clean Mo(110), reaction [C6H5N]H* + Ta(NtBu)(NMe2)3 → [C6H5N]Ta(NtBu)(NMe2)2* + HNMe2 (Ta(NtBu)(NMe2)3 = (tert-butylimido)tris(dimethylamido)tantalum) at a full inhibitor layer of aniline (bound by aniline → C6H6N* + ½ H2; 2.6 per nm²), A = 1.54 nm² per cell by r2SCAN+rVV10 (remark: not checked against measurements) => transition-state energy (relative to the separated reactants) 0.54 eV, activation barrier (from the adsorbed state) 1.49 eV, reaction energy (from the separated reactants to the adsorbed products) -0.34 eV, reaction energy (from the separated reactants to the separated products) -0.37 eV
amorphous HfO₂ surface with an OH density of 6.7 nm⁻², reaction [C4H9S]* + InMe3 → Me* + [C4H9S]InMe2 (InMe3 = trimethylindium) at a full inhibitor layer of butanethiol (bound by BuSH + OH* → C4H9S* + H2O; 3.3 per nm²), A = 1.19 nm² per cell by rev-vdW-DF2//r2SCAN+rVV10 (remark: not checked against measurements; from a constrained structure, not a true saddle; one patch of a glass that a learned potential made; the products lie above the transition state) => transition-state energy (relative to the separated reactants) 0.11 eV
clean Ru(0001), reaction Ru(tmm)(CO)3 → C7H5O3Ru* + H* (by C-H scission; Ru(tmm)(CO)3 = tricarbonyl(trimethylenemethane)ruthenium) at a full inhibitor layer of FC6H4NH2 (bound by FC6H4NH2 → C6H5NF* + ½ H2; 2.5 per nm²), A = 1.57 nm² per cell by rev-vdW-DF2//r2SCAN+rVV10 (remark: not checked against measurements; the top may be a constrained point on the way into the layer) => transition-state energy (relative to the separated reactants) 0.99 eV, shift of the transition-state energy by the inhibitor (inhibited less uninhibited surface, each at its best site) 4.02 eV
clean TiN(100), reaction [C7H8N]* + MoO2Cl2 → Cl* + [C7H8N]MoO2Cl at a full inhibitor layer of p-toluidine (bound by toluidine → C7H8N* + ½ H2; 5.6 per nm²), A = 1.78 nm² per cell by optB88-vdW//r2SCAN+rVV10 (remark: not checked against measurements; other bonds change too; the top may be a constrained point on the way into the layer) => transition-state energy (relative to the separated reactants) 4.68 eV
clean W(110), reaction Al(iBu)3 → Al(iBu)2* + iBu* (Al(iBu)3 = triisobutylaluminium) at a full inhibitor layer of (dimethylamino)trimethylsilane (bound by SiMe3(NMe2) → SiC5H14N* + ½ H2; 2.0 per nm²), less one molecule per cell,, A = 1.48 nm² per cell by optB88-vdW//r2SCAN+rVV10 (remark: not checked against measurements; from a constrained structure, not a true saddle) => transition-state energy (relative to the separated reactants) -1.80 eV, shift of the transition-state energy by the inhibitor (inhibited less uninhibited surface, each at its best site) 0.75 eV
clean Cu(111), reaction HfCl4 → HfCl3* + Cl* at a full inhibitor layer of CF3C2H4SH (bound by CF3C2H4SH → C3H4SF3* + ½ H2; 6.1 per nm²), less one molecule per cell,, A = 1.48 nm² per cell by r2SCAN+rVV10 (remark: not checked against measurements; the inhibitors move aside, over an unknown barrier; the reference layer relaxed to a lower form; the top may be a constrained point on the way into the layer) => transition-state energy (relative to the separated reactants) 0.96 eV, activation barrier (from the adsorbed state) 1.41 eV, shift of the transition-state energy by the inhibitor (inhibited less uninhibited surface, each at its best site) 2.08 eV
amorphous SiO2 with 4.1 OH per nm², reaction O-[C3H9Si]* + ZrCp(NMe2)3 → O-Zr(C5H5)(NMe2)2* + [C3H9Si]NMe2 (ZrCp(NMe2)3 = (cyclopentadienyl)tris(dimethylamido)zirconium) at a full inhibitor layer of (dimethylamino)trimethylsilane (bound by SiMe3(NMe2) + H* → SiC3H9* + C2H7N; 2.8 per nm²), less one molecule per cell,, 1.45 nm² cell by r2SCAN+rVV10 (remark: not checked against measurements; a higher saddle may lie on the way; from a constrained structure, not a true saddle; one patch of a glass that a learned potential made; the slab has a lower form) => transition-state energy (relative to the separated reactants) 1.96 eV, activation barrier (from the adsorbed state) 2.70 eV
hydroxylated rutile SnO₂(110) (4.7 terminal and 4.7 bridging OH per nm²), reaction O-[C3H9Si]* + Ru(EtCp)2 → O-Ru(EtCp)* + [C3H9Si]EtCp (Ru(EtCp)2 = bis(ethylcyclopentadienyl)ruthenium) at a full inhibitor layer of (dimethylamino)trimethylsilane (bound by SiMe3(NMe2) + H* → SiC3H9* + C2H7N; 2.3 per nm²), less one molecule per cell,, A = 1.29 nm² per cell by r2SCAN+rVV10 (remark: not checked against measurements; a higher saddle may lie on the way; from a constrained structure, not a true saddle; may be too low, as electrons probably enter the slab's coarsely sampled conduction band; sensitive to the slab's thickness; the true top may be higher) => transition-state energy (relative to the separated reactants) 2.79 eV